| Crystal | Symmetry | Theory | Unscreened free-electron (Drude) plasma energy [eV] | Minimum unscreened plasma energy over polarizations [eV] | Negative of the ratio of the real to the imaginary part of the permittivity at 633 nm | Solar absorptance of an opaque sample [%] | VLT (10 nm film) [%] | Width of the hyperbolic frequency range [eV] |
|---|---|---|---|---|---|---|---|---|
| Mg2Pd5Au | Pbam | r²SCAN | 5.09 | 5.01 | 0.23 | 35 | 26 | 0.00 |